Computed values

r2SCAN+rVV10 run on Na adatom on free-standing monolayer 2H-MoS2 (remark: depends on the cell's size; not checked against measurements) finished: zero-charge defect formation energy, bcc sodium metal reservoir = -0.47 eV
rev-vdW-DF2 run on Cr atom at an interstitial site inside a suspended 2H-WS2 monolayer (remark: the same atoms are lower as another defect; its spin or shape changed in this method; not checked against measurements) finished: zero-charge defect formation energy, bcc chromium metal reservoir = 4.48 eV
r2SCAN+rVV10 run on adjacent V_W–H_ad pair in a free-standing 2H-WSe2 monolayer (remark: a lower bound, as the guest's own compounds aren't counted; not checked against measurements) finished: formation energy of the neutral defect under W-rich conditions, with μ_H referenced to H2 gas = 5.23 eV, formation energy of the neutral defect under Se-rich conditions, with μ_H referenced to H2 gas = 3.61 eV